First-principles data

With r²SCAN, we obtain for tetragonal Co4In5Ni (P4/mmm, #123) an electrons per atom (filled shells, Ni 3d) of 9.0, a band centre from the Fermi level (filled shells, Ni 3d) of -1.83 eV, an electrons per atom (filled shells, Co 3d) of 8.0, a band centre from the Fermi level (filled shells, Co 3d) of -1.74 eV, an electrons per atom (filled shells, In 5s) of 1.0 and a band centre from the Fermi level (filled shells, In 5s) of -6.70 eV.

Calculations on tetragonal NTaTi (P4/mmm, #123) with r²SCAN yield a states at the Fermi level per eV per atom of its element (Ti 3d) of 0.51, a states at the Fermi level per eV per atom of its element (Ta 5d) of 0.31 and a states at the Fermi level per eV per atom of its element (N 2p) of 0.058.

With r²SCAN, we obtain for orthorhombic Au2SnSr (Pnma, #62) a field gradient Vzz (Sr) of -2.38 ×10²¹ V/m², a field gradient's asymmetry (Sr) of 0.84, a quadrupole coupling size (Sr) of 17.5 MHz, a highest NQR line (Sr) of 2.75 MHz, a field gradient Vzz (Sn) of 7.78 ×10²¹ V/m² and a field gradient's asymmetry (Sn) of 0.63.

With r²SCAN+U, we obtain for monoclinic FeNiO6Y2 (P21/c, #14) an electrons per atom (filled shells, O 2p) of 5.0 and a band centre from the Fermi level (filled shells, O 2p) of -3.22 eV.

Calculations on tetragonal AuMn2Ti3 (P4/mmm, #123) with r²SCAN yield a states at the Fermi level per eV per atom of its element (Ti 3d) of 0.75, a states at the Fermi level per eV per atom of its element (Mn 3d) of 0.64 and a states at the Fermi level per eV per atom of its element (Au 5d) of 0.11.

With r²SCAN, we obtain for Pr8B7Cl7 (P-1) a shear modulus of 35.4 GPa, a Young's modulus of 87.2 GPa, a Poisson ratio of 0.23, a density of 5.26 g/cm³, a hydrostatic bulk modulus of 53.1 GPa and a universal anisotropy index of 0.43.

With r²SCAN+rVV10, we obtain for orthorhombic As3Ba2Cu2 (Cmcm, #63) a colour CIELAB (L*) of 67, a colour CIELAB (a*) of -1, a colour CIELAB (b*) of -3 and a colour CIELAB (C*) of 3.

Calculations on rhombohedral Co3FeHf2 (R-3m, #166) with r²SCAN yield a net moment of 0.87 μB/atom.

Calculations on rhombohedral IPmS (R-3m, #166) with r²SCAN+rVV10 yield a distance to the next valence band of 0.53 eV.

With r²SCAN+U, we obtain for Cr4OF11 (P-1) a volume of 11.4 Å³/atom.

With r²SCAN+U, we obtain for monoclinic Ca2NiO6Te (P21/c, #14) an elastic constant (C44) of 94.5 GPa, an elastic constant (C55) of 75.8 GPa, an elastic constant (C66) of 64.5 GPa, an elastic constant (C15) of 3.1 GPa, an elastic constant (C25) of -3.4 GPa and an elastic constant (C35) of 7.9 GPa.

With r²SCAN+rVV10, we obtain for Cs4Ce3AgS8 (R-3m) a site moments (Ce) of 0.40 μB.

With r²SCAN, we obtain for tetragonal Au3NbZr4 (P4/mmm, #123) a resistivity times mean free path along worst axis of 23.7 ×10⁻¹⁶ Ω m².

With r²SCAN, we obtain for Na3Sc2USe6 (C2/m) a mean Bader charge (Na) of 0.86 e, a mean Bader charge (Sc) of 1.81 e, a mean Bader charge (U) of 1.85 e and a mean Bader charge (Se) of -1.34 e.

With r²SCAN+U, we obtain for rhombohedral HfIn2MnO6 (R3, #146) an electrons per atom (filled shells, Mn 3d) of 5.2, a band centre from the valence band top (filled shells, Mn 3d) of -2.07 eV, an electrons per atom (filled shells, In 5s) of 0.5, a band centre from the valence band top (filled shells, In 5s) of -5.89 eV, an electrons per atom (filled shells, In 5p) of 0.7 and a band centre from the valence band top (filled shells, In 5p) of -4.24 eV.

Calculations on tetragonal InNiO6Te (P42nm, #102) with r²SCAN+U yield a bulk over shear modulus of 3.73, a longitudinal sound speed of 5.89 km/s, a transverse sound speed of 2.62 km/s, a mean sound speed of 2.95 km/s, a Debye temperature of 391 K and a minimum lattice thermal conductivity of 1.2 W/(m K).

With r²SCAN shifted to the HSE06 gap, we obtain for rhombohedral F12In3KTl2 (R-3m, #166) a refractive index at long wavelengths of 1.57, an electronic permittivity of 2.46, a refractive index at 589 nm of 1.59, a birefringence at long wavelengths of 0.037, a birefringence at 589 nm of 0.041 and a Abbe number of 38.

With r²SCAN, we obtain for cubic GaIn2Sn (Fm-3m, #225) a mean Bader charge (In) of 0.12 e, a mean Bader charge (Ga) of -0.08 e and a mean Bader charge (Sn) of -0.16 e.

With r²SCAN+SOC, we obtain for rhombohedral Cu3ScTe3 (R-3, #148) a r2SCAN gap with the coupling of 0.40 eV.

With r²SCAN, we obtain for hexagonal NTi3Zn (P63/mmc, #194) a plasma frequency of 2.64 eV, a rms Fermi velocity of 3.53 ×10⁵ m/s, a resistivity times mean free path of 25.0 ×10⁻¹⁶ Ω m², a lowest plasma frequency of 2.19 eV, a highest plasma frequency of 3.37 eV and a resistivity times mean free path along best axis of 15.0 ×10⁻¹⁶ Ω m².

Calculations on orthorhombic Al2N8Si2Sr5 (Pbcn, #60) with r²SCAN yield a mean Bader basin volume (Sr) of 16.8 Å³, a mean Bader basin volume (Al) of 4.2 Å³, a mean Bader basin volume (Si) of 3.5 Å³ and a mean Bader basin volume (N) of 18.1 Å³.

With r²SCAN, we obtain for Sr2Au4InAl3 (P-4m2) a mean Bader charge (Sr) of 1.43 e, a mean Bader charge (Au) of -1.89 e, a mean Bader charge (In) of 0.31 e and a mean Bader charge (Al) of 1.46 e.

With r²SCAN+rVV10, we obtain for orthorhombic CsMnSe3Y (Cmcm, #63) a hole mass (along b) of 2.5 m_e, a hole mass (along c) of 4.8 m_e and a hole mass (along a) of 5.7 m_e.

Calculations on orthorhombic Fe2PtZr6 (Immm, #71) with r²SCAN yield an energy of formation of -0.23 eV/atom.

Calculations on La4Pt3Au5 (Pm) with r²SCAN (remark: metallic, and in good metals electrons carry most of the heat) yield a bulk over shear modulus of 3.66, a longitudinal sound speed of 3.21 km/s, a transverse sound speed of 1.44 km/s, a mean sound speed of 1.62 km/s, a Debye temperature of 170 K and a minimum lattice thermal conductivity of 0.42 W/(m K).

With r²SCAN, we obtain for Ba4AgAu (P4/mmm) a net spin moment (with spin-orbit coupling) of 0.38 μB per formula unit.

Calculations on C6H4ClIO2S (P21/c) with r²SCAN+rVV10 yield an energy of formation of -0.19 eV/atom.

Calculations on La2Pt (C2/m) with r²SCAN yield a states at the Fermi level per eV per atom of its element (La 5d) of 0.91, a states at the Fermi level per eV per atom of its element (La 4f) of 0.099 and a states at the Fermi level per eV per atom of its element (Pt 5d) of 0.13.

Calculations on trigonal EuSb2Zn2 (P-3m1, #164) with r²SCAN+rVV10 yield an interband ε2 (3 eV) of 20 and an interband ε2 (5 eV) of 9.8.

With r²SCAN+rVV10, we obtain for triclinic C12H8Hg2I4N6 (P-1, #2) a bulk over shear modulus of 2.05, a longitudinal sound speed of 2.22 km/s, a transverse sound speed of 1.21 km/s, a mean sound speed of 1.35 km/s, a Debye temperature of 162 K and a minimum lattice thermal conductivity of 0.42 W/(m K).

Calculations on orthorhombic La2PdPt2Sn3Yb (Amm2, #38) with r²SCAN yield a resistivity times mean free path along worst axis of 47.1 ×10⁻¹⁶ Ω m².

With HSE06, we obtain for rhombohedral Cl6GaLi2Sc (R3, #146) a calculated band gap of 3.90 eV.